DFT results

HSE06 gives HfRb₂Se₃ in Cmcm a calculated energy gap of 2.29 eV.
HSE06 predicts that Y3Si3O10F in P21/c has a calculated energy gap of 7.05 eV.
r²SCAN predicts that InZn₂Zr₂ in P4/mbm has a calculated energy gap of 0.00 eV.
HSE06 predicts that Bi2ZrO5 in Pnma has a calculated energy gap of 2.46 eV.